Computed values

Q: What does DD-PBE0 give for an O vacancy holding one H in amorphous Ga-Sn-Zn oxide (Ga:Sn:Zn = 1:2:4) (Fermi level at the conduction band minimum, against ½O2 and ½H2) (remark: a learned potential made the glass; not checked against measurements)?
A: The standard deviation of the defect formation energy across sites (q = +1) is 0.44 eV.